At the r²SCAN level, CaRhIn2 (Cmcm) shows an average interband ε2 from 800 to 2500 nm of 29.0, a volume-normalized absorption cross-section of a small spherical particle in water, averaged over λ = 700–1350 nm of 5.6 μm² per μm³ and a volume-normalized absorption cross-section of a small spherical particle in water, averaged over λ = 400–700 nm of 21.9 μm² per μm³.
At the r²SCAN level, RaTaNbSe4 (Pm) (remark: without scattering by electrons) shows a BTE-calculated LTC along the a axis at 300 K using r2SCAN of 1.28 W/mK, a b-axis κl at T = 300 K obtained by solving the BTE with the r²SCAN functional of 1.36 W/mK, a lattice thermal conductivity κL in the c direction at 300 K from the phonon BTE with the r2SCAN functional of 0.68 W/mK, a κL (avg., isotopically pure, 300 K, r2SCAN-BTE) of 1.10 W/mK and a LTC in the direction of easiest heat flow at 300 K from the phonon Boltzmann equation at the r2SCAN level of 1.36 W/mK.
According to r²SCAN, CaTaS3 (No. 62) has a theoretical band gap Eg of 0.00 eV.
According to r²SCAN, ScTi4Si2N8 (No. 166) has a theoretical band gap Eg of 0.00 eV.
According to HSE06, on the structure from r2SCAN, of the electrons alone, at long wavelengths, LiO2 (Cccm) has a linear birefringence of 0.312 and a refraction index of 1.498.
At the r²SCAN level, CuAl4 (No. 129) shows a photon-energy span of the hyperbolic band of 0.00 eV, a CIELAB chroma of 1, a CIELAB lightness of 93, an a* value of 1, a b* value of 0.0 and a minimum ħω_p over polarizations of 3.92 eV.
At the r2SCAN+rVV10 level, K3Tc4O12 (No. 123) shows a mass per unit volume of 5.16 g/cm³, an E_hull (compound itself excluded from the hull) of 58 meV atom⁻¹, an E_coh per atom of 5.13 eV per atom and a density of states at the Fermi level of 0.34 per eV per atom.
According to G0W0 from r2SCAN, Mg3Be2O2N2 (No. 166) has a theoretical smallest direct gap from G0W0 with spin-orbit coupling of 6.29 eV and a theoretical difference between the direct and fundamental band gaps (G0W0+SOC) of 0.00 eV.
At the Boltzmann equation in r2SCAN level, Cu2ZnGeO4 (P2/m) (temperature: 300) shows a lattice thermal conductivity (κxx + κyy + κzz)/3 at 300 K (r2SCAN, BTE) of 13.54 W/mK, a smallest principal value of the lattice thermal conductivity tensor at 300 K calculated with the r²SCAN functional of 8.28 W/mK, a maximum-to-minimum directional phonon thermal conductivity ratio at 300 K from the r²SCAN functional of 2.5, a mode-averaged phonon linewidth normalized by frequency at 300 K with the r2SCAN meta-GGA of 1.9 % and a wave-like tunneling fraction of the lattice thermal conductivity at 300 K from the Boltzmann transport equation with r2SCAN of 2.00 %.
At the HSE06 level, ZnSnF6 (No. 225) shows a theoretical Eg^dir of 6.03 eV and a theoretical E_gap with SO coupling of 6.02 eV.
According to r²SCAN, Mg3MoO6 (No. 146) has a theoretical band gap Eg of 2.82 eV.
According to r2SCAN+DMFT at 600 K with a fixed double counting, paramagnetic, with an assumed rate for phonons, CaLa3Rh4O14 (No. 166) (double counting: fixed, bands: r2scan, kelvin: 600) has a paramagnetic ρ_DMFT(600 K) of 347 uOhm cm and a paramagnetic DMFT Seebeck coefficient at 600 K of 50 μV K⁻¹.